{"compound": "B1 Cu2 Pd6", "space_group": "Fm-3m, #225", "system": "Li incorporated on the Pd sublattice (Li_{Pd}), on 1 of 24 sublattice sites", "method": "HSE06", "remark": "doubtful", "D(E) averaged from about 0.4 eV below to about 0.4 eV above EF [states/eV per atom]": 0.274}
{"compound": "Co1 Ni2 Ru1(11-20) surface", "space_group": "R-3m, #166", "system": "5.1 Å thick film", "method": "PBEsol", "magnetic moment [μB/atom]": 0.79}
{"compound": "Ag5 Cu1 Sn6", "space_group": "R-3, #148", "method": "r²SCAN", "remark": "doubtful: the cell and its end members may not have kept one structure", "E_mix (ref. SnCu and SnAg, both P63/mmc) [meV per atom]": 7.104}
{"compound": "Ba4 Br1 Sb1 Se2", "space_group": "I4/mmm, #139", "system": "neutral Br vacancy (V_{Br}), supercell of 32 atoms", "method": "HSEsol", "calculated widest band gap in the vicinity of the Fermi level [eV]": 0.804, "calculated HOMO-LUMO gap [eV]": 0.804, "total spin moment ms of the cell [μ_B]": 1, "largest local magnetic moment (spin contribution) [μ_B]": 0.013}
{"compound": "Br2 Cs2 F4 Pt1", "space_group": "I4/mmm, #139", "method": "HSE06", "heat of formation [eV/atom]": -1.90}
{"compound": "Bi2 Pb2 S5", "space_group": "P-3m1, #164", "system": "isolated sheet, 2-layer stack", "method": "r²SCAN+rVV10", "calculated energy band gap [eV]": 1.08}
{"compound": "Mn1 Ni9 Pt2(0001) surface", "space_group": "P-3m1, #164", "system": "6.2 Å thick film", "method": "PBEsol+DMFT", "largest screened d-shell local moment in the paramagnetic phase [μ_B]": 3.836, "instantaneous d-shell moment (maximum over sites) [μ_B]": 3.940}
{"compound": "Pt8In2P", "space_group": "Cmmm", "system": "Pb substituting for In, 1 in 6", "method": "mBEEF", "remark": "doubtful: it includes the strain energy of another functional's geometry", "substitution energy [eV]": 1.46}
{"compound": "Ta1 Ti5", "space_group": "P6/mmm, #191", "method": "PET-OMat-S (machine-learned potential)", "elastic tensor component C44 [GPa]": 28.25, "highest Γ-point phonon frequency of the simulation cell [cm-1]": 287.3, "mixing energy relative to Ti and Ta in the P6/mmm structure [meV per atom]": -2.957, "polycrystalline Poisson's ratio ν (Hill average)": 0.339, "isotropic aggregate VP [km/s]": 5.172, "speed of sound (shear waves, polycrystal) [km/s]": 2.554}
{"compound": "iron disilicide (FeSi2)", "space_group": "P4_2/mnm, #136", "expt.": "FeSi2 (Cmce): bulk modulus = 243.5 GPa", "method": "r²SCAN", "bulk modulus B [GPa]": 148}
{"compound": "ordered MnRu2Sb0.5As0.5", "space_group": "P4/mmm, #123", "method": "LDA", "magnetic moment [μB/atom]": 0.98}
{"compound": "C1 Ga1 Mo2", "system": "(10-10) slab, approx. thickness 8 Å, In instead of the outermost Ga", "method": "HISS", "D(E) averaged from about 0.2 eV below to about 0.2 eV above EF [states/eV per atom]": 0.489}
{"compound": "Cs2 Ni1 Pt2 Se4", "space_group": "Fmmm, #69", "method": "PBEsol", "speed of sound (shear waves, polycrystal) [km/s]": 1.113, "Debye temperature derived from elastic moduli [K]": 122.2}
{"compound": "Sn3GeSSe7", "space_group": "P3m1", "method": "HSE06+D3(BJ)", "calculated widest band gap in the vicinity of the Fermi level [eV]": 0.795, "calculated HOMO-LUMO gap [eV]": 0.795}
{"compound": "Ba2 La1 Nb1 O6", "space_group": "C2/m, #12", "system": "S incorporated on the O sublattice (S_{O}) (5-fold site), on 1 of 24 sublattice sites", "method": "SOGGA", "remark": "doubtful: it includes the strain energy of another functional's geometry", "substitution energy [eV]": 3.00}
{"compound": "CaVB4", "space_group": "P6/mmm", "system": "neutral Ca vacancy, 24-atom cell, from the pure elements", "method": "r²SCAN", "energy of formation [eV]": 1.04}
{"compound": "B3 P2 Sb1", "space_group": "P3m1, #156", "system": "neutral P vacancy (V_{P}) (site 4 of 4), supercell of 48 atoms", "method": "HISS", "remark": "doubtful: the cell, or its vacuum, may be too small for this result", "calculated widest band gap in the vicinity of the Fermi level [eV]": 0.794, "calculated HOMO-LUMO gap [eV]": 0.794, "largest local magnetic moment (spin contribution) [μ_B]": 0.385}
{"compound": "K3Ir2O6", "space_group": "R-3", "system": "neutral Ir vacancy (site 1 of 3), 44-atom cell", "method": "PBEsol+SOC", "remark": "doubtful: the moment doesn't fit the electron count, so bands are partly filled on this k-mesh", "total spin moment ms of the cell [μ_B]": 1.362, "largest local magnetic moment (spin contribution) [μ_B]": 0.853, "largest magnitude of the atomic orbital moment μL [μ_B]": 0.157}
{"compound": "Cs1 F5 Pb2", "space_group": "I4/mmm, #139", "method": "HSE06", "volume per atom [Å³ per atom]": 20.8}
{"compound": "Ba2 La1 O7 Ti2", "space_group": "I4/mmm, #139", "system": "neutral H in an interstitial position (H_{i}), 24-atom supercell, referenced to the pure elements", "method": "PBEsol", "energy of formation [eV]": -0.05}
{"compound": "ordered Hf0.25Zr0.75MoSi", "space_group": "Pm, #6", "method": "r²SCAN", "D(E) averaged from about 0.4 eV below to about 0.4 eV above EF [states/eV per atom]": 0.430, "E_mix (ref. HfMoSi and ZrMoSi, both Pnma) [meV per atom]": 0.622}
{"compound": "Al4 Ir3 Rh1", "space_group": "I4/mmm, #139", "system": "Pb incorporated on the Al sublattice (Pb_{Al}), on 1 of 16 sublattice sites", "method": "HSE06", "D(E) averaged from about 0.4 eV below to about 0.4 eV above EF [states/eV per atom]": 0.193}
{"compound": "Ag2 Cd1 Ge1 Se1 Te3(010) surface", "space_group": "Cm, #8", "system": "4.4 Å thick film", "method": "r²SCAN", "surface formation energy [J m-2]": 0.30}
{"compound": "In3N2As", "space_group": "P3m1", "system": "Sn substituting for In (site 1 of 6), 1 in 18", "method": "mBEEF", "remark": "doubtful: it includes the strain energy of another functional's geometry", "substitution energy [eV]": 0.27}
{"compound": "BaClBr", "space_group": "Pnma", "system": "neutral Cl-on-Br antisite, 24-atom cell", "method": "HSE06", "mean radial shift ⟨Δr⟩ of the defect's first neighbours (negative if inward) [Å]": -0.075, "maximum host-atom displacement [Å]": 0.103}
{"compound": "Ba3 Pt1 Sr2", "system": "(100) slab, ca. 9 Å thick, in the ordered crystal's own setting", "method": "PBEsol", "workfunction [eV]": 2.51}
{"compound": "Pt2Ni3B2", "space_group": "C2/m", "method": "r²SCAN", "lattice constant a [Å]": 8.019, "unit cell dimension b [Å]": 3.016, "c-axis length [Å]": 6.552, "ρ_calc [g/cm³]": 13.33, "mean nearest-neighbour (NN) spacing [Å]": 2.092, "interaxial angle β in the conventional cell [°]": 112.5}
{"compound": "Ge1 Hf1 N4 Si1", "space_group": "I2_12_12_1, #24", "system": "Al incorporated on the Si sublattice (Al_{Si}), on 1 of 4 sublattice sites", "method": "HSE06", "calculated widest band gap in the vicinity of the Fermi level [eV]": 3.686, "calculated HOMO-LUMO gap [eV]": 0.000}
{"compound": "MnCo4Ni4", "system": "(100) film, about 11 Å thick (on the ordered crystal's own axes), with Pt for the outermost Ni", "method": "HSE06", "calculated energy band gap [eV]": 0.00}
{"compound": "molybdenum mononitride (MoN)", "space_group": "P3m1, #156", "system": "Cd incorporated on the Mo sublattice (Cd_{Mo}), on 1 of 18 sublattice sites", "method": "GAM", "remark": "doubtful: it includes the strain energy of another functional's geometry", "substitution energy [eV]": 1.63}
{"compound": "ordered Sn0.25Ge0.5625Si0.1875", "space_group": "P1, #1", "system": "P incorporated on the Ge sublattice (P_{Ge}) (site 7 of 9), on 1 of 18 sublattice sites", "method": "r²SCAN", "remark": "doubtful", "substitution energy [eV]": 0.26}
{"compound": "Fe1 Pd1 Pt4", "system": "(101) slab, ≈11-Å-thick layer", "method": "HSE06", "calculated energy band gap [eV]": 0.00}